{"compound": "TiIr3 on InGaP2(110)", "method": "r2SCAN with HSE06 band edges", "remark": "this method failed its lab check", "Schottky barrier Φ_n [eV]": 0.64, "Schottky barrier Φ_p [eV]": 1.10}